4H-SiC in P63mc, interstitial Au, 4H polytype, charge 0, spin 1/2, about C1 symmetry, nucleus: C with 3 Si at 1.81 to 1.90 Å and 1 Au at 2.01 Å, 2.43 Å from the atom with the most spin | HSE06 (remark: this charge is never the stable one) | isotropic ¹³C hyperfine coupling constant: 23.8 MHz | b(¹³C) (where A∥ = a + 2b): 7.36 MHz | spin-up minus spin-down electron count in the atom's Voronoi cell: 0.072 electrons | site-projected net spin of s character (PAW sphere): 0.004 electrons | site-projected net spin of p character (PAW sphere): 0.038 electrons
saddle point for the gas-phase In(CH3)3 + HBr → In(CH3)2Br + CH4 protonolysis reaction, reaction path with 2S+1 = 1 | ωB97X-D3(BJ) | magnitude of the imaginary wavenumber: 631 cm^-1 | Σq_Hirshfeld (atoms of reactant 1): 0.05 e
the gas-phase dissociative electron attachment e⁻ + Cu(allyl)2 → Cu(allyl)⁻ + allyl | CCSD(T)//ωB97X-D3(BJ) (remark: not checked against measurements) | thermochemical threshold Eth(0 K): 1.06 eV
wurtzite GaN with 12.5% Zn and 12.5% Ge on the cation sublattice, fully relaxed, single Ga36Zn6Ge6N48 SQS | HSE06 (remark: not checked against measurements) | piezoelectrically stiffened longitudinal sound velocity along the c axis: 7.94 km/s
reaction Rh(C2H4)2(Cp)* + H* → Rh(C2H4)2* + CpH* on Rh(111) precovered with 12.7 H per nm², surface cell area 1.57 nm² | r2SCAN+rVV10//rev-vdW-DF2 (remark: the same calculation in rev-vdW-DF2 missed its lab check on clean surfaces' barriers; the barrier may be too high, as the path starts above the reactants' lowest state; the energy of spin polarization is rev-vdW-DF2's; only an estimate, as no saddle converged; the slab's lower magnetic state isn't used; the clean surface's cell may differ in width; the clean surface's value is doubtful) | ETS(covered) − ETS(clean), both relative to the gas phase: 1.63 eV
clean InP(110) surface, etch step *InF + F2(g) → *InF-F + F (on 1 P), where F is shared with In (F2 splitting its F-F bond; once the site has reacted with 1 F2), 1.47 nm² surface cell | HSE06-D3(BJ)//r2SCAN+rVV10 (remark: not checked against measurements; a barrierless path may exist; a higher saddle may lie on the way; a lower path may exist; the saddle covers only a later part of the step) | transition-state energy relative to the initial state of the path: 0.17 eV | ETS relative to the separated reactants: -5.68 eV
gaseous Si2Me6, name: hexamethyldisilane | binary-encounter-Bethe (BEB) theory on G0W0 levels//ωB97X-D3(BJ) (remark: not checked against measurements) | total electron-impact ionization cross section Q_ion(70 eV): 27.0 Å² | total electron-impact ionization cross section Q_ion(100 eV): 25.7 Å² | total electron-impact ionization cross section Q_ion(200 eV): 19.7 Å² | total electron-impact ionization cross section Q_ion(500 eV): 11.2 Å² | total electron-impact ionization cross section Q_ion(1000 eV): 6.70 Å²
bare rutile SnO2(110), etch step *OH + *OH → *O + H2O(g) (H2O forming from OH and a neighbouring OH; once the site has reacted with 2 HF), 1.29 nm² cell | HSE06-D3(BJ)//r2SCAN+rVV10 (remark: not checked against measurements; a better way to the gas may need less; sensitive to the slab's thickness; the initial surface may have a lower form) | effective barrier (largest energy rise from an earlier to a later state along the pathway, including desorption): 3.57 eV
erbium-doped tetragonal HfO2 (space group P42/nmc) with Er on 6.25% of its cation sites and compensating vacancies on 1.56% of its O sites, film constrained in plane to the (001) net of the polar phase, biaxially strained by 0%, own lowest-energy orientation, alloy modeled by one Hf30Er2O63 SQS | r2SCAN+rVV10 (remark: this method missed its lab check; the tetragonal cell is distorted, and is tetragonal only on average) | energy difference from the polar Pca2_1 film, E − E_film(Pca2_1): 48.3 meV per formula unit
SiH2Cl2 on clean GaP(110), molecular adsorption, coverage 0.80 nm⁻² | r2SCAN+rVV10 (remark: at best metastable, as a reacted form is lower in r2SCAN+rVV10) | Q_Bader(adsorbate), net: 0.01 e | E_vac(after adsorption) − E_vac(before adsorption): -0.67 eV
clean anatase TiO2(101) surface, N atom (bonded to 3 Si) of intact adsorbed trisilylamine, adsorbate coverage of 0.86 per nm² | HSE06 ΔSCF on r2SCAN+rVV10 geometries (remark: not checked against measurements; at best metastable, as a reacted form is lower) | N 1s binding energy shift relative to N bonded to 3 Si in gas-phase SiH3(NSi2H6): -0.26 eV
near-interface N_O in an a-SiO2/a-InGaZnO4 stack, 3.0 Å into the amorphous InGaZnO4 from interface 1, at a site bonded to 1 Ga + 1 In + 2 Zn, Fermi level at the VBM of amorphous InGaZnO4, against N2 molecules and O2 molecules | HISS (remark: one site in one model; includes a wider rearrangement of the stack; its depth differs with its charge; not checked against measurements) | defect formation energy in charge state +1: 1.98 eV